First-principles data

A Zn atom (bonded to 4 O at 1.90 to 2.17 Å) in amorphous multicomponent oxide with In, Ga and Zn cations in a mole ratio of 1:3:2 (defect-free, quenched sample 3) was studied in HSE06 on r2SCAN geometries (remark: such values missed their lab check; a learned potential made the glass; the sign means little, as η is near 1), where its quadrupole coupling C_Q of ⁶⁷Zn equals -24.2 MHz. Within LAK on r2SCAN geometries, a Zn atom (bonded to 4 O; to 5 O without the defect; 2.14 Å from the defect) at an O vacancy (charge +2; the missing O was bonded to 1 In, 1 Ga and 1 Zn; nearest metals Ga at 2.1 Å, Zn at 2.1 Å, In at 2.5 Å, Ga at 3.0 Å and Zn at 3.4 Å) in amorphous-phase InGaZnO₄ (remark: such values missed their lab check; a learned potential made the glass) is found to have a quadrupole coupling C_Q of ⁶⁷Zn of -23.8 MHz. A Zn atom (bonded to 4 O at 1.94 to 2.10 Å) in amorphous multicomponent oxide with In, Ga and Zn cations in a mole ratio of 1:1:2 (defect-free, quenched sample 6) was studied in r2SCAN with semicore states (remark: such values missed their lab check; a learned potential made the glass; the sign means little, as η is near 1), where its quadrupole coupling C_Q of ⁶⁷Zn equals -18.1 MHz. A Zn atom (bonded to 4 O; 2.87 Å from the defect) at an O vacancy holding one H (charge -1; as H on metal; the missing O was bonded to 1 In and 3 Zn; nearest metals Zn at 1.5 Å, Zn at 1.7 Å, Zn at 1.8 Å, Zn at 2.6 Å and Zn at 2.9 Å) in a-In-Zn-O (cation ratio In:Zn = 1:3) was studied in r2SCAN meta-GGA (remark: such values missed their lab check; a learned potential made the glass; metals trap two of the electrons, and in HSE06 such forms are almost never as stable as charge +1), where its quadrupole coupling C_Q of ⁶⁷Zn equals -20.7 MHz and its field-gradient asymmetry η equals 0.88. A Zn atom (bonded to 4 O; 3.38 Å from the defect) at interstitial H (charge -1; as a hydroxyl; nearest metals Zn at 2.3 Å, In at 2.5 Å, In at 2.6 Å, In at 2.8 Å and In at 2.8 Å) in amorphous In-Zn oxide (In:Zn = 1:1) was studied in r2SCAN meta-GGA (remark: such values missed their lab check; a learned potential made the glass; metals trap two of the electrons, and in HSE06 such forms are almost never as stable as charge +1; includes a lasting rearrangement of the glass), where its quadrupole coupling C_Q of ⁶⁷Zn equals 27.2 MHz and its field-gradient asymmetry η equals 0.40. Within LAK on r2SCAN geometries, a Zn atom (bonded to 5 O; 3.32 Å from the defect) at interstitial H (charge -1; as H on metal; nearest metals Zn at 1.7 Å, Zn at 1.7 Å, Ga at 2.6 Å, Zn at 2.7 Å and Ga at 3.0 Å) in amorphous multicomponent oxide with In, Ga and Zn cations in a mole ratio of 1:3:6 (remark: such values missed their lab check; a learned potential made the glass; usually not the lowest form at this charge) is found to have a quadrupole coupling C_Q of ⁶⁷Zn of -22.9 MHz. A Zn atom (bonded to 4 O; 3.16 Å from the defect) at interstitial H (charge +1; as a hydroxyl; nearest metals Zn at 2.3 Å, Zn at 2.6 Å, Zn at 2.7 Å, In at 2.8 Å and In at 2.8 Å) in amorphous multicomponent oxide with In, Ga and Zn cations in a mole ratio of 4:2:3 was studied in HSE06 on r2SCAN geometries (remark: such values missed their lab check; a learned potential made the glass), where its quadrupole coupling C_Q of ⁶⁷Zn equals 22.0 MHz. Within HSE06 on r2SCAN geometries, a Zn atom (bonded to 4 O; 2.52 Å from the defect) at interstitial H (charge +1; as a hydroxyl; nearest metals Zn at 2.5 Å, Zn at 2.5 Å, Zn at 2.5 Å, Zn at 2.6 Å and Zn at 2.7 Å) in amorphous In-Zn oxide (In:Zn = 1:5) (remark: such values missed their lab check; a learned potential made the glass) is found to have a quadrupole coupling C_Q of ⁶⁷Zn of 10.7 MHz.